First-principles data

r2SCAN+rVV10 on rev-vdW-DF2 geometries predicts that an ordered monolayer of the sulfonic acid C4H10O3S (R-SO3H → RSO3* + H*, R = butyl, H* on a surface anion) on clean (101) facet of anatase-phase TiO$_{2}$ (Γ = 5.17 molecules nm⁻², 2/cell) (remark: this kind of calculation missed its lab check; such changes were mostly too negative) has a change in work function on coating (the step in the vacuum level, with no band bending) of -0.82 eV.

r2SCAN+rVV10 predicts that polar orthorhombic (Pca21) HfO$_{2}$ with Lu on 18.8% of the cation sites and compensating vacancies on 4.69% of the O sites (stress-free, Hf$_{26}$Lu$_{6}$O$_{61}$ SQS supercell, one configuration) (remark: not checked against measurements; the polar phase is strongly distorted; a more distorted form of the stress-free polar phase is lower) has a lattice constant a of 5.193 Å, a lattice constant b of 5.068 Å and a lattice constant c of 5.114 Å.

optB88-vdW//r2SCAN+rVV10 predicts that tetrakis(dimethylamido)hafnium adsorbed on a full inhibitor layer of butyl(dimethylamino)dimethylsilane (bound by SiMe2(nBu)(NMe2) + H* → SiC6H15* + C2H7N; 2.1 per nm²), less one molecule per cell, on amorphous SiO2 with 4.1 OH per nm² (1.45 nm² cell) (remark: not checked against measurements; one patch of a glass that a learned potential made; the slab has a lower form) has a molecular adsorption energy (negative if bound) of -1.44 eV.

rev-vdW-DF2//r2SCAN+rVV10 gives the reaction Si2Cl6(g) → Si2Cl5* + Cl* (dissociative adsorption; the two halves go to the two atoms of one dimer) at whichever two nearby dimer atoms give the lowest path (bare Si and bare Si) on 2×1-reconstructed clean Si(001) (in-plane supercell area 2.36 nm²) (remark: r2SCAN+rVV10 missed its lab check on barriers; a lower path may exist) an activation barrier (from the adsorbed state) of 0.39 eV, a transition-state energy (relative to the separated reactants) of -0.23 eV, a reverse barrier of 2.23 eV and an overall barrier (largest rise from any state to a later one) of 0.39 eV.

r2SCAN+rVV10 with HSE06 band edges gives Ni on In's site in zinc-blende InP in F-43m (remark: such peaks were too low in GaN; this method missed its lab check on levels) an emission peak if radiative (electron capture at charge 0) of 0.60 eV.

r²SCAN gives an O atom (bonded to 2 Ga and 1 Zn; 3.37 Å from the defect) at an O vacancy holding one H (charge -1; as H on metal; the missing O was bonded to 3 In; nearest metals In at 2.0 Å, In at 2.2 Å, In at 2.3 Å, Ga at 3.2 Å and Zn at 3.6 Å) in amorphous InGaZnO$_{4}$ with a low mass density of 4.75 g cm⁻³ (remark: not checked against measurements; a learned potential made the glass; it may ionize in a larger cell; metals trap two of the electrons, and in HSE06 such forms are almost never as stable as charge +1; without the cell's charged background, about 0.2 eV higher per unit of positive charge; with the core hole its sign may differ) an initial-state O 1s binding-energy shift (relative to its element's mean in the defect-free film) of 0.20 eV and an initial-state O 1s binding-energy shift (relative to the same atom without the defect) of -0.03 eV.

PBE0-D3(BJ)//ωB97X-D3(BJ) predicts that the electron-induced loss of a singly charged oxygen cation from gas-phase TiOBr$_{2}$ leaving neutral TiBr$_{2}$ and 2 free electrons (remark: not checked against measurements) has a thermochemical threshold energy at 0 K of 20.10 eV.

ωB97M-V/SMD//B3LYP-D4 with no outer waters gives [Co(C$_{2}$H$_{7}$NO)(H$_{2}$O)$_{4}$]³⁺(aq) (octahedral, singlet, ligand bound by 1 alcohol OH and 1 amine N, protonated at coordinated alcohol O; ligand, in any protonation state: ethanolamine) a HOMO energy of -12.173 eV, a LUMO energy (may be a diffuse state) of -1.293 eV, a continuum solvation energy of -1922.3 kJ/mol and a dipole moment (about the center of mass) of 3.64 D.